cubic Si in Fd-3m, No. 227, (111) cleavage with Be replacing Si atoms at the fracture plane, 1.95 Be per nm² or 1 per 4 primitive cells of the plane, neutral cell, cut between atomic planes 2.36 Å apart / r2SCAN+rVV10 on r2SCAN geometries (remark: not checked against measurements) / change in rigid work of separation per Be atom relative to the pure crystal: -1.00 eV / ideal cleavage strength (rigid separation, estimated at the opening where the r2SCAN stress peaks): 21.1 GPa / peak traction change Δσ_max/σ_max,0 relative to the pure crystal (estimated at the r²SCAN peak opening): -7.3 %
monoclinic HfO2 in P2_1/c, No. 14, F dopant on an O site neighboring a N dopant on an O site, charge +1, spin 1/2, on the O site with 3 Hf at a mean 2.08 Å and the O site with 3 Hf at a mean 2.08 Å, about C1 symmetry, nucleus: Hf with 6 O at 2.03 to 2.24 Å and 1 N at 2.18 Å, 2.18 Å from the atom with the most spin / DD-PBE0 on HSE06 geometries (remark: this charge is never the stable one; the isotropic part lacks core polarization) / isotropic hyperfine coupling constant of ¹⁷⁷Hf: -19.0 MHz / dipolar ¹⁷⁷Hf hyperfine coupling constant T (A∥ = a_iso + 2T): -0.54 MHz
Mo at the hcp Ru Σ7(0001) twist boundary, 0.75 solute atoms per nm² / RPBE (remark: the same calculation in r2SCAN missed its lab check) / ΔE_seg of the lowest-energy segregation site vs. the most stable bulk Ru site (negative = favourable): -0.12 eV
cubic NiAl in Pm-3m, No. 221, diffusion of interstitial N / RPBE + harmonic transition-state theory on rescaled r2SCAN geometries and vibrations (remark: not checked against measurements) / log10 of the diffusion coefficient in m²/s at 100 °C: -11.3 / log10 of the diffusion coefficient in m²/s at 400 °C: -9.3 / log10 of the diffusion coefficient in m²/s at 800 °C: -8.4 / diffusion activation energy Q (from the slope of the Arrhenius plot at 400 °C): 0.33 eV / log10 D_0 (D_0 in m²/s, T = 400 °C): -6.8
gaseous InBr3(OMe2), name: tribromo(dimethyl ether)indium / binary-encounter-Bethe (BEB) theory on Hartree-Fock orbitals with an ωB97M-V threshold (remark: not checked against measurements) / total electron ionization cross section at 12 eV: 1.13 Å² / total electron ionization cross section at 15 eV: 4.29 Å² / total electron ionization cross section at 20 eV: 9.36 Å² / total electron ionization cross section at 30 eV: 16.0 Å² / total electron ionization cross section at 50 eV: 21.2 Å² / total electron ionization cross section at 70 eV: 22.1 Å²
hexagonal AlN in P6_3mc, No. 186, wurtzite structure, in uniaxial strain normal to (10-10), lateral lattice held / RPBE / true stress in tension at 1.2% strain: 4.29 GPa / true stress in tension at 3% strain: 10.4 GPa / true stress in tension at 6% strain: 19.7 GPa / true stress in tension at 9% strain: 27.7 GPa / true stress in tension at 12% strain: 34.2 GPa / true stress in tension at 15% strain: 38.6 GPa
otherwise Cl-terminated Ge(001)-(2×1), reaction GeH4(g) → GeH3* + H* (dissociative adsorption) at the two atoms of one dimer (bare Ge and bare Ge), 2.56 nm² cell / RPBE//r2SCAN+rVV10 (remark: r2SCAN+rVV10 missed its lab check on barriers) / activation energy from the adsorbed state: 1.08 eV / transition-state energy relative to the separated reactants: 0.95 eV
layer of adsorbed NO on silicon-terminated TiSi2 (111) with the C54 structure (Strukturbericht), 1.36 nm² cell / rev-vdW-DF2 (remark: the surface itself rearranges; at best metastable in rev-vdW-DF2; lies above a mixture of thinner and denser layers in rev-vdW-DF2) / work function Φ at 7.3 nm⁻²: 5.59 eV / mean atoms-in-molecules (Bader) net charge per adsorbate at 7.3 per square nanometre: -1.94 e
hydroxylated α-Al2O3(0001) with a bridging OH density of 15.3 nm⁻², band of the umbrella of CH3 bonded to O (mixed with the C-C stretch of CH bonded to two C; one mode per cell) at the reacting site after the step O-H* + Hf(MeCp)2Me(OMe) → O-Hf(MeCp)2(OMe)* + CH4, 1.4 nm² cell / r2SCAN+rVV10 (remark: not checked against measurements; the product may have lower forms) / surface-normal component of the infrared intensity per cell: 0.0 km/mol
gas-phase dissociative ionization e⁻ + GaCl2(OSiMe3) → GaCl(OSiMe3) + Cl⁺ + 2 e⁻ / PBE0-D3(BJ)//ωB97X-D3(BJ) (remark: not checked against measurements) / thermochemical threshold E_th(0 K): 17.14 eV
clean amorphous InGaZnO4 surface, surface O atom (bonded to Ga and 2 Zn; 2.6 Å below the adsorbate-free surface's top heavy atom) beside intact adsorbed Ru(EtCp)2, coverage 0.86 per nm² / HSE06 ΔSCF on r2SCAN+rVV10 geometries (remark: its lab check passed, but had no case like this; one small patch, and a learned potential made the glass; a bond of the surface opens) / BE(O 1s) relative to E_vac of the surface prior to adsorption (single-line experimental calibration): 535.64 eV / oxygen 1s core-electron binding energy shift (ΔCEBE) from the same level in the substrate: -0.41 eV
β-Si3N4 in P63/m, Ca on Si's site, charge -2, no free-carrier scattering, averaged over directions / PBEsol (partly with r2SCAN force constants) + T-matrix and Boltzmann transport (remark: the same calculation in r2SCAN missed its lab check on dopants that give free carriers; the defect's scattering is probably a little low; this method makes the pure crystal's conductivity far too high; a defect's relative effect may be much too large) / defect density required to reduce the lattice thermal conductivity by 10% at 300 K: 2.1e+18 per cm³ / defect density required to reduce the lattice thermal conductivity by 50% at 300 K: 3e+19 per cm³
breakdown of SiCl(CH3)3 already adsorbed on iridium (111) into SiCl(CH3)2* and CH3* / r2SCAN+rVV10//rev-vdW-DF2 (remark: not checked against measurements) / surface reaction energy ΔE, each adsorbate in its own cell: -1.21 eV
*MoO2Cl2 → *MoOCl2 + *O over Mo(110) / rev-vdW-DF2 (remark: the saddle has no imaginary mode on a rigid slab; it probably has a faster way to split; further bonds break past the saddle) / d(Mo–O) at the transition state for the bond being cleaved: 2.79 Å / q_Bader(ads) at the TS: -2.25 e / ZPE correction to the forward barrier: -0.01 eV
cubic Pt in Fm-3m, No. 225, Se substituting for Pt at an intrinsic stacking fault (ISF) on (111) / r2SCAN (remark: not checked against measurements; a lower structure may be missing; may be too low, as whole planes slid) / E_seg at the site nearest the fault plane, negative for binding: -0.984 eV
polar tetragonal (P4mm) BaTiO3(001) slab between the (001) faces of two short-circuited gold electrodes, 16 cation planes thick, ending in TiO2 below and BaO above, fcc Au strained to fit the film, abrupt single-domain model, polarized toward the top interface / r2SCAN+rVV10 (remark: not checked against measurements) / out-of-plane strain ε_33 at the film's midplane (reference: bulk at the same in-plane lattice): 0.0 % / bulk value of the average out-of-plane cation–anion polar shift: 0.14 Å
wurtzite GaN with Y on 8.33% of the cation sites, stress-free, one quasi-random Ga44Y4N48 cell / PBEsol (remark: not checked against measurements) / a-axis lattice constant: 3.236 Å / c: 5.218 Å
CuAl2 in I4/mcm, interstitial N, most stable site, N next to 4 Al, N taken from N2 gas / r2SCAN (remark: not checked against measurements) / dissolution energy neglecting zero-point vibrations: -1.46 eV / E_sol (with ZPE): -1.44 eV
orthorhombic Ni2Si in Pnma, No. 62, (010) facet, axes: 5.0 × 3.7 × 7.0 Å / RPBE//rev-vdW-DF2 (remark: not checked against measurements) / electron work function: 4.79 eV; vs lab value: Ni2Si (Pnma): work function = 4.79 eV (polycrystal)
amorphous In-Ga-Zn oxide (In:Ga:Zn = 2:1:1), O atom (bonded to 2 Ga and 1 Zn; 3.71 Å from the defect) at interstitial H (charge -1; as a hydroxyl; nearest metals Ga at 2.4 Å, Zn at 2.6 Å, Ga at 2.6 Å, Ga at 2.6 Å and In at 2.9 Å) / LAK on r2SCAN geometries (remark: such values missed their lab check; a learned potential made the glass; the structure isn't a minimum in HSE06; metals trap two of the electrons, and in HSE06 such forms are almost never as stable as charge +1; includes a lasting rearrangement of the glass; the sign means little, as η is near 1) / oxygen-17 quadrupolar coupling C_Q: -3.36 MHz
pristine RuAl (110) facet, O atom (in C4O4W; bonded to C, and to Ru of the surface; O-C 1.19 Å, O-surface Ru 2.29 Å) of reacted W(CO)6 (split into C4O4W (on Al and Ru) and 2 × CO (on Ru)), coverage 1.00 per nm² / RPBE ΔSCF on r2SCAN+rVV10 geometries (remark: its lab check passed, but had no case like this; other products may be lower) / Fermi-referenced O 1s XPS binding energy calibrated to a single measured peak: 531.63 eV
two-atom system of uncharged Ru and Sb in free space, lowest electronic state found, relative to the separate atoms / scalar-relativistic ωB97M-V (remark: not checked against measurements) / interaction potential at an internuclear distance of 0.35 Å: 8659.2 eV / interaction potential at an internuclear distance of 0.4 Å: 5959.0 eV / interaction potential at an internuclear distance of 0.45 Å: 4292.6 eV / interaction potential at an internuclear distance of 0.5 Å: 3192.8 eV / interaction potential at an internuclear distance of 0.6 Å: 1827.2 eV / interaction potential at an internuclear distance of 0.7 Å: 1048.1 eV
bare Rh(111), surface Rh atom (bonded to 9 Rh, and to In of the adsorbate; level with the adsorbate-free surface's top heavy atom; one of 3 alike) beside the adsorbed product of the step InMe3 → InMe2* + Me*, coverage 1.01 per nm² / r2SCAN on r2SCAN+rVV10 geometries (remark: the product may have lower forms) / ground-state Bader charge of Rh: -0.18 e / final-state Bader charge of Rh, including the core-hole charge: -0.27 e
3C-SiC in F-43m, Au on Si's site, neutral, 3 unpaired electrons, 1e20 defects/cm³ / r2SCAN + T-matrix and Boltzmann transport (remark: this method missed its lab check; leaves out scattering by the defect's spin or reorientation) / LTC at 300 K with the defect modelled solely by its mass difference ΔM: 173 W/(m·K) / κ_lat at 300 K with the defect modeled as a pure force-constant perturbation: 308 W/(m·K)
I atom transfer from adsorbed SiFI3 to the Si-terminated CoSi2(111) surface, leaving SiFI2* / harmonic transition-state theory on optB88-vdW//rev-vdW-DF2 (remark: the same calculation in rev-vdW-DF2 missed its lab check on barriers) / log10(k_f/s⁻¹) at 200 °C: 6.5 / log10(k_f/s⁻¹) at 300 °C: 7.6 / log10(k_f/s⁻¹) at 400 °C: 8.5 / log10 of the backward rate constant in site⁻¹ s⁻¹ at 300 °C and unit coverages: -2.9 / log₁₀ of the surface reaction probability per collision from the gas phase at 300 °C: -3.2
zinc-blende BP, interstitial F, charge +1 / r2SCAN + T-matrix (remark: not checked against measurements; rough, as an atom is too loosely held to be harmonic; its structure depends on the supercell's size) / ν_res for phonon scattering: 0.95 THz
gas-phase reaction Hf(CH3O)(MeCp)2(CH3) → Hf(CH3O)(MeCp)(CH3) + MeCp / a collision-limit estimate on ωB97M-V//PBE0-D3(BJ) with Lindemann falloff (remark: not checked against measurements) / log10 of the upper-bound first-order rate constant (s⁻¹) at 300 °C under 100 Pa of N2: -14.1
a-InGaZnO (In:Ga:Zn = 5:1:3), O atom (neighbours Zn at 1.84 Å (which has 3 O), Zn at 2.01 Å (5 O), In at 2.18 Å (6 O), In at 2.22 Å (6 O); 3.13 Å from the defect) at an O vacancy (charge +2; the missing O was bonded to 1 Ga and 2 Zn; nearest metals Zn at 2.4 Å, Zn at 2.5 Å, Ga at 2.7 Å, In at 2.9 Å and Ga at 3.4 Å) / LAK on r2SCAN geometries (remark: such values missed their lab check; a learned potential made the glass; the sign means little, as η is near 1) / oxygen-17 quadrupolar coupling C_Q: 3.07 MHz / EFG asymmetry parameter η: 0.97
splitting of adsorbed Ta(CH3)(NH2)Cl2 into adsorbed Ta(CH3)(NH)Cl2 and one hydrogen adatom on the nitrogen-terminated (10-11) plane of epsilon-phase TaN / harmonic transition-state theory on rev-vdW-DF2 (remark: this method missed its lab check on barriers) / log10(k_f/s⁻¹) at 200 °C: 3.8 / log10(k_f/s⁻¹) at 300 °C: 5.4 / log10(k_f/s⁻¹) at 400 °C: 6.5 / log10 of the backward rate constant in site⁻¹ s⁻¹ at 300 °C and unit coverages: -6.5
amorphous SiO2 with an OH coverage of 4.1 nm⁻², etch step (*O)2SiF2 + HF(g) + HF(g) → (*O)SiF3 + *OH + HF(g) (HF breaking the Si-O back bond, with a second HF as the proton's relay; once the site has reacted with 1 HF), at a site where one Si atom starts bonded to F at 1.57, F at 1.58, O at 1.59, O at 1.61 Å, 1.45 nm² cell / transition-state theory on ωB97M-V//r2SCAN+rVV10 with a CCSD(T) cluster correction (remark: r2SCAN+rVV10 missed its lab check on barriers; one patch of a glass that a learned potential made; one site of one small amorphous model; the surface is metastable, as it has a lower form) / base-10 logarithm of the forward rate constant in s⁻¹ at 25 °C, with the adsorbed state as the initial state: -12.2 / base-10 logarithm of the forward rate constant in s⁻¹ at 250 °C, with the adsorbed state as the initial state: -2.2 / base-10 logarithm of the forward rate constant in s⁻¹ at 600 °C, with the adsorbed state as the initial state: 3.0
the gas-phase reaction Al2(C2H5)6 → 2 Al(C2H5)3 / ωB97M-V//PBE0-D3(BJ) (remark: not checked against measurements) / ΔH_d at 298 K (dissociation): 95.9 kJ mol⁻¹
Pca2₁ Hf0.5Zr0.5O2 with 12.5% Sc on cation sites, compensated by vacancies on 3.12% of O sites, stress-free, one quasi-random Hf14Zr14Sc4O62 cell, uniform polarization reversal with the polar and spacer layers swapping roles / r2SCAN (remark: the same calculation in r2SCAN+rVV10 missed its lab check; real films switch at far lower fields) / homogeneous-switching coercive field from the path's steepest slope, forward: 6.2 MV/cm / intrinsic coercive field from the maximum slope of the switching path, backward: 4.1 MV/cm